Simulation summary

Ti33N40 (space group P-1) by DFT (r2SCAN) -> shear modulus 178 GPa, Young's modulus 433 GPa
LiTiPd2 (space group Fm-3m) by r2SCAN with the RPA's correction -> mean energy of a set of vacancies with the RPA's correction 1.33 eV
Cs2Li2CuGaSe4 (space group C222) by DD-RSH-CAM with spin-orbit coupling -> calculated band gap 3.61 eV
MoSrS4 (space group C2/m) by hybrid DFT (HSE06) -> calculated band gap 1.60 eV